Within r²SCAN+rVV10 shifted to the HSE06 gap, CdInGaTe2Se2 (C2, No. 5) is found to have a static index of refraction (electronic only) of 2.73, a high-frequency relative permittivity of 7.47, a refractive index at 589 nm of 3.13, a Δn(λ → ∞) of 0.052, a Δn at 589 nm of 0.085 and an optical absorption edge at 1 μm⁻¹ (direct transitions only) of 1.97 eV.

Within r²SCAN shifted to the HSE06 gap, TlPt2Se3 (P-3m1, No. 164) is found to have a static index of refraction (electronic only) of 3.93, a high-frequency relative permittivity of 15.4, a refractive index at 589 nm of 4.22, a Δn(λ → ∞) of 0.148, a Δn at 589 nm of 1.774 and an optical absorption edge at 1 μm⁻¹ (direct transitions only) of 1.13 eV.

Within r²SCAN+rVV10 shifted to the HSE06 gap, C14H17NO2S3 (P-1, No. 2) is found to have a static index of refraction (electronic only) of 1.79, a high-frequency relative permittivity of 3.21, a refractive index at 589 nm of 1.84, a Δn(λ → ∞) of 0.226, a Δn at 589 nm of 0.261 and an Abbe number of 23.

Within r²SCAN+rVV10 shifted to the HSE06 gap, AuGeF6 (P-1) is found to have a static index of refraction (electronic only) of 1.61, a high-frequency relative permittivity of 2.60, a refractive index at 589 nm of 1.64, a Δn(λ → ∞) of 0.113, a Δn at 589 nm of 0.127 and an Abbe number of 31.